Computed values

Within DFT (PBEsol), silicon atoms randomly occupying tantalum lattice sites in cubic Ta [Im-3m] (defect-to-lattice-site ratio 12.0:100) is found to have a typical Si–Si NN distance of 3.39 Å, a typical shortest Si–Ta distance for each Si atom of 2.69 Å and a typical Ta–Ta NN distance of 2.77 Å. Si lattice sites left vacant at random in tetragonal W$_5$Si$_3$ [I4/mcm] (6.2 defects per 100 lattice sites, i.e. 17% of the Si sublattice) was studied in DFT (PBEsol), where its typical Si–Si NN distance equals 3.27 Å, its typical shortest Si–W distance for each Si atom equals 2.50 Å and its typical W–W NN distance equals 2.69 Å. Within DFT (PBEsol), antisite mixing between the sublattices of orthorhombic TiSi [Pnma] (degree of long-range order η = 0.90, 1 for perfect order, 0 for a random alloy) is found to have a typical Si–Si NN distance of 2.39 Å, a typical shortest Si–Ti distance for each Si atom of 2.54 Å and a typical Ti–Ti NN distance of 3.10 Å. Within DFT (PBEsol), randomly placed Si atoms on Rh sites in Rh [Fm-3m] (12.0 per 100 lattice sites) is found to have a typical Si–Si NN distance of 2.96 Å, a typical shortest Si–Rh distance for each Si atom of 2.52 Å and a typical Rh–Rh NN distance of 2.63 Å. Silicon atoms randomly occupying palladium lattice sites in hexagonal Pd$_2$Si [P-62m] (3.2 defects per 100 lattice sites, i.e. 5% of the Pd sublattice) was studied in DFT (PBEsol) (remark: a cell changed shape, which a film might not allow), where its typical Si–Si NN distance equals 3.20 Å, its typical shortest Si–Pd distance for each Si atom equals 2.40 Å and its typical Pd–Pd NN distance equals 2.79 Å. Within DFT (PBEsol), randomly placed Si atoms on Ta sites in TaN [P-6m2] (2.9 per 100 lattice sites, or 6% of the Ta sites) is found to have a typical Si–Si NN distance of 4.50 Å, a typical shortest Si–Ta distance for each Si atom of 2.65 Å, a typical shortest Si–N distance for each Si atom of 2.02 Å, a typical Ta–Ta NN distance of 2.87 Å, a typical shortest Ta–N distance for each Ta atom of 2.18 Å and a typical N–N NN distance of 2.84 Å. Silicon atoms randomly occupying iridium lattice sites in cubic Ir [Fm-3m] (defect-to-lattice-site ratio 5.8:100) was studied in DFT (PBEsol), where its typical Si–Si NN distance equals 3.50 Å, its typical shortest Si–Ir distance for each Si atom equals 2.60 Å and its typical Ir–Ir NN distance equals 2.68 Å. Within DFT (PBEsol), Cu$_{80}$Si$_{20}$ in the amorphous state (from a melt-quench simulation) (remark: a learned potential made the glass) is found to have a typical spacing between each silicon atom and the closest other silicon atom of 3.11 Å, a typical d(Si–nearest Cu) of 2.33 Å and a typical spacing between each copper atom and the closest other copper atom of 2.44 Å. Randomly placed Si atoms on Al sites in Al [Fm-3m] (12.0 per 100 lattice sites) was studied in DFT (PBEsol), where its typical Si–Si NN distance equals 2.91 Å, its typical shortest Si–Al distance for each Si atom equals 2.77 Å and its typical Al–Al NN distance equals 2.80 Å. Silicon atoms randomly occupying tantalum lattice sites in trigonal Ta$_2$N [P-3m1] (6.1 defects per 100 lattice sites, i.e. 9% of the Ta sublattice) was studied in DFT (PBEsol) (remark: many defects may have changed form on relaxing; a cell changed shape, which a film might not allow), where its typical Si–Si NN distance equals 3.52 Å, its typical shortest Si–N distance for each Si atom equals 2.51 Å, its typical shortest Si–Ta distance for each Si atom equals 2.58 Å, its typical N–N NN distance equals 2.98 Å, its typical shortest N–Ta distance for each N atom equals 2.13 Å and its typical Ta–Ta NN distance equals 2.93 Å. Within DFT (PBEsol), randomly placed Si vacancies in ZrSi [Cmcm] (6.2 per 100 lattice sites, or 12% of the Si sites) is found to have a typical Si–Si NN distance of 2.42 Å, a typical shortest Si–Zr distance for each Si atom of 2.70 Å and a typical Zr–Zr NN distance of 3.32 Å. Within DFT (PBEsol), Mo lattice sites left vacant at random in cubic Mo$_3$Si [Pm-3n] (12.0 defects per 100 lattice sites, i.e. 16% of the Mo sublattice) is found to have a typical Si–Si NN distance of 4.01 Å, a typical shortest Si–Mo distance for each Si atom of 2.58 Å and a typical Mo–Mo NN distance of 2.43 Å.